## LiScAuAl (space group F-43m), (110) surface, 9.0 Å film
HSE06 hybrid DFT results
calculated band gap E$_{g}$: 0.00 eV

## intermetallic V$_{2}$MoPd (space group P4/nmm)
r2SCAN-L results
calculated band gap E$_{g}$: 0.00 eV

## intermetallic MgTiAu$_{4}$ (space group P4/mmm)
HSE12 results
calculated band gap E$_{g}$: 0.00 eV

## tantalum tungsten molybdenum selenide TaWMoSe$_{6}$ (space group Cm)
HSE06+D3(BJ) results
calculated band gap E$_{g}$: 0.00 eV

## Al$_{4}$In$_{2}$N$_{5}$As (space group P1)
HSE12 results
calculated band gap E$_{g}$: 2.40 eV

## magnesium yttrium fluoride MgY$_{2}$F$_{8}$ (space group C2/m), (001) slab, 4.3 Å film
HSE06 hybrid DFT results
calculated band gap E$_{g}$: 9.31 eV

## lead cadmium tin telluride PbCd$_{2}$Sn$_{2}$Te$_{5}$ (space group Cm)
DFT (PBEsol) results
calculated band gap E$_{g}$: 0.00 eV

## KSnFBr$_{2}$ (space group P2$_{1}$/m), two-dimensional (2D) nanosheet, 2 layers
SCAN results
calculated band gap E$_{g}$: 3.30 eV